Calculated properties

According to GAM, gallium vanadate (GaVO4) [I-4] (at 2 GPa) has a volume of 17 Å³ per atom.

At the HSEsol level, ZrAuAl [P63/mmc] (+3% uniaxial strain along [11-20]) shows a volume of 18 Å³ per atom.